[r²SCAN] tetragonal LaC2 (I4/mmm), at 12 GPa (remark: without LO-TO splitting): highest Γ-point phonon frequency = 1721 cm^-1